Computed values

RhGeTe4 (space group C2/m) was studied in r2SCAN+rVV10, where its permittivity at 633 nm (ε1) equals -3.8 and its permittivity at 633 nm (ε2) equals 26.
Within DFT-r2SCAN, PdCuGe (space group C2/m) is found to have an elastic constant (C44) of 48.3 GPa, an elastic constant (C55) of 41.1 GPa, an elastic constant (C66) of 44.7 GPa, an elastic constant (C15) of 15.7 GPa, an elastic constant (C25) of -12.0 GPa and an elastic constant (C35) of -9.1 GPa.
YAg2 (space group Imma) was studied in DFT-r2SCAN, where its mean Bader basin volume (Y) equals 17.1 Å³ and its mean Bader basin volume (Ag) equals 24.4 Å³.
TiWCo₄ (space group F4̄3m) was studied in DFT-r2SCAN, where its elastic constant (C11) equals 308 GPa, its elastic constant (C12) equals 183 GPa and its elastic constant (C44) equals 133 GPa.
AgPuBr₆ (space group C2/m) was studied in r2SCAN+rVV10, where its volume equals 31.0 Å³ per atom.
Within DFT-r2SCAN, ordered Rb₀.₅Na₁.₅CuAs (space group Pm) is found to have an energy above hull of 47 meV/atom, a cohesive energy of 2.59 eV/atom and a density of 3.80 g/cm³.
Within r2SCAN+rVV10, TlCuUTe₃ (space group Cmcm) is found to have a sizes of spin moments (with spin-orbit coupling, U) of 2.04 μB and a net spin moment (with spin-orbit coupling) of 1.92 μB per formula unit.
Within DFT-r2SCAN, Sc₄AlC₂S (space group P6̄m2) is found to have a volume of 16.6 Å³ per atom.
Within DFT-r2SCAN, CaPd₅P₂ (space group Immm) is found to have an interband ε2 (0.5 eV) of 84, an interband ε2 (0.75 eV) of 41, an interband ε2 (1 eV) of 24, an interband ε2 (1.25 eV) of 17, an interband ε2 (1.5 eV) of 15 and an interband ε2 (2 eV) of 13.
CuNpO2(TeO3)2 (space group P-1) was studied in r2SCAN+rVV10, where its electron mass within layers equals 3.2 m_e, its electron density of states mass equals 8.4 m_e, its effective density of conduction states at 300 K equals 6.1e+20 per cm³, its distance to the next conduction band of its spin equals 0.22 eV, its hole mass equals 3.2 m_e and its hole mass within layers equals 3.0 m_e.
ZrRhGe (space group P6̄2m) was studied in DFT-r2SCAN, where its states at the Fermi level per eV per atom of its element (Zr 4d) equals 0.90, its states at the Fermi level per eV per atom of its element (Rh 4d) equals 0.76, its states at the Fermi level per eV per atom of its element (Ge 4s) equals 0.032 and its states at the Fermi level per eV per atom of its element (Ge 4p) equals 0.22.
Within DFT-r2SCAN, ordered LaPdSb₀.₅As₀.₅ (space group P6̄m2) is found to have a nearest neighbours (Pd–As) of 2.61 Å, a nearest neighbours (Pd–Sb) of 2.61 Å and a nearest neighbours (La–Pd) of 3.26 Å.
C₂₈H₂₀Cl₆FeN₄ (space group P1̄) was studied in r2SCAN+rVV10, where its energy above hull equals 345 meV/atom, its cohesive energy equals 5.01 eV/atom and its density equals 1.72 g/cm³.
Ti₄Bi₂P (space group I4/mcm) was studied in DFT-r2SCAN (remark: metallic, and in good metals electrons carry most of the heat), where its bulk over shear modulus equals 1.69, its longitudinal sound speed equals 4.51 km/s, its transverse sound speed equals 2.60 km/s, its mean sound speed equals 2.88 km/s, its Debye temperature equals 321 K and its minimum lattice thermal conductivity equals 0.76 W/(m K).
Y4Pd12Ga (space group Im-3m) was studied in DFT-r2SCAN, where its electrons per atom (filled shells, Ga 4p) equals 2.2 and its band centre from the Fermi level (filled shells, Ga 4p) equals -3.71 eV.
Within DFT-r2SCAN, Sr3Ir2Ga9 (space group Immm) is found to have a mean Bader charge (Sr) of 1.35 e, a mean Bader charge (Ir) of -1.35 e and a mean Bader charge (Ga) of -0.15 e.